Q: What does DD-r2SCAN + one-dimensional multiphonon theory with HSE06 coupling give for K on the Al site in AlN (net spin 0 μB at charge 0 and 1 μB at charge -1) (remark: the spin is unsure; may be a broken-symmetry spin state; from an extrapolated curve; other routes probably dominate; depends on where the coupling is taken; such values missed their lab check badly, and real capture can be far faster)?
A: The direct multiphonon hole capture cross-section at 300 K, charge state -1 is 3.9e-18 cm².

Task: estimate the HISS + one-dimensional multiphonon theory with HSE06 coupling result for Cl on the C site paired with a vacancy on the Si sublattice in 4H-SiC (No. 186) (on the hexagonal site of C and the quasi-cubic site of Si, net spin 1 μB at charge 0 and 0 μB at charge -1) (remark: other routes probably dominate; such values missed their lab check badly, and real capture can be far faster).
Answer: direct multiphonon electron capture cross-section at 300 K, charge state 0 9.7e-19 cm²

Q: What does HSE06 + one-dimensional multiphonon theory give for a substitutional C atom paired with Na at an interstitial site in Si (net spin 1 μB at charge 0 and 0 μB at charge -1) (remark: one charge is never the lowest (negative U); the pair isn't bound at some charges; such values missed their lab check badly, and real capture can be far faster)?
A: The direct multiphonon electron capture cross-section at 300 K, charge state 0 is 5.5e-16 cm², the direct multiphonon electron capture cross-section at 150 K, charge state 0 is 6.8e-17 cm², the direct multiphonon electron capture cross-section at 450 K, charge state 0 is 1.5e-15 cm², the electron trapping coefficient at 300 K via direct multiphonon emission, trap charge state 0 prior to capture is 1.1e-08 cm³/s and the E$_{σ}$ for electron capture near 300 K, initial charge state q = 0 is 0.07 eV.

Q: What does HSE06 + one-dimensional multiphonon theory give for Y on the Ge site in rutile GeO$_{2}$ (No. 136) (net spin 2 μB at charge +1 and 1 μB at charge 0) (remark: the carrier changes its orbital on the way; from an extrapolated curve; such values missed their lab check badly, and real capture can be far faster)?
A: The direct multiphonon hole capture cross-section at 300 K, charge state 0 is 7.9e-18 cm², the direct multiphonon hole capture cross-section at 150 K, charge state 0 is 1.4e-19 cm², the direct multiphonon hole capture cross-section at 450 K, charge state 0 is 5.3e-17 cm², the hole capture coefficient C$_{p}$ at 300 K by direct multiphonon capture, initial charge state 0 is 8.2e-11 cm³/s and the thermal activation energy of σ$_{p}$ near 300 K, hole capture by the defect in charge state 0 is 0.14 eV.

Q: What does HISS + one-dimensional multiphonon theory with HSE06 coupling give for Zn on Ga's site next to a vacancy of Ga in InGaZnO4 (P2/m) (with its cations ordered, net spin 0 μB at charge -2 and 1 μB at charge -3, in a metastable form at charge -2) (remark: one charge is never the lowest (negative U); may be a broken-symmetry spin state; a lower electronic state was found; the pair isn't bound at some charges; the carrier changes its orbital on the way; from an extrapolated curve; near or past the s-wave limit, so it only shows fast capture; such values missed their lab check badly, and real capture can be far faster)?
A: The direct multiphonon hole capture cross-section at 300 K, charge state -3 is 5.1e-14 cm².

Q: What does HISS + one-dimensional multiphonon theory with HSE06 coupling give for C on La's site in hexagonal La2O3 (P-3m1) (net spin 1 μB at charge 0 and 0 μB at charge -1, in a metastable form at charge 0) (remark: it has rearranged away from the named sites; one charge is never the lowest (negative U); one vibration describes it poorly; the host also self-traps holes; other routes probably dominate; such values missed their lab check badly, and real capture can be far faster)?
A: The direct multiphonon hole capture cross-section at 300 K, charge state -1 is 1.4e-17 cm².

Q: What does HISS + one-dimensional multiphonon theory with HSE06 coupling give for W on the Hf site paired with a vacancy on the O sublattice in m-HfO$_{2}$ (on the O site with 4 Hf neighbours at a mean 2.20 Å, net spin 2 μB at charge 0 and 3 μB at charge -1, in a metastable form at charge -1) (remark: such values missed their lab check badly, and real capture can be far faster)?
A: The direct multiphonon electron capture cross-section at 300 K, charge state 0 is 1.4e-14 cm².

Task: estimate the r2SCAN + one-dimensional multiphonon theory with HSE06 coupling result for Mn on the Ga site paired with H at an interstitial site in GaN (net spin 3 μB at charge +2 and 4 μB at charge +1) (remark: the pair isn't bound at some charges; the carrier changes its orbital on the way; from an extrapolated curve; other routes probably dominate; such values missed their lab check badly, and real capture can be far faster).
Answer: direct multiphonon electron capture cross-section at 300 K, charge state +2 1.6e-24 cm²